DFT results

r2SCAN+rVV10 run on monoclinic Ag2K2F9 (C2/m) finished: enthalpy of formation = -1.75 eV per atom
r2SCAN+rVV10 run on hexagonal CdCN2 (P63/mmc) finished: theoretical direct band gap = 2.59 eV
DFT-r2SCAN run on hexagonal Sn3CoZr2Hf3 (P63/mcm) finished: cell volume per atom = 20.6 Å^3/atom
DFT-r2SCAN run on rhombohedral ULa2K2Se5 (R-3m) finished: theoretical density = 5.31 g/cm3, E_hull (compound itself excluded from the hull) = 15 meV per atom, cohesive energy Ec = 4.72 eV per atom, density of states at the Fermi level = 0.23 per eV per atom
DFT-HSE06 run on monoclinic Au4Pb2SeS3 (P21) finished: theoretical E_gap = 1.60 eV
r2SCAN+U run on monoclinic Co2F5 (C2/c) finished: current spin polarization along the optimal direction = 0.0 %, max. AM spin splitting = 0.00 eV, mean altermagnetic band splitting = 0.000 eV, E(lowest non-altermagnetic order) − E(lowest altermagnetic order) = -2.1 meV per magnetic atom
DFT-r2SCAN run on trigonal V2O5 (P-3m1) finished: theoretical density = 2.25 g/cm3, cohesive energy Ec = 5.78 eV per atom [experiment: V2O5 (orthorhombic, Pmmn): cohesive energy = 3802 kJ/mol (atomization energy at 0 K); V2O5 (rhombic, Pmmn): density = 3.357 g/cm³ (291 K)]
DFT-r2SCAN run on orthorhombic Au2USi (Cmcm) finished: magnetization M = 0.00 μ_B/atom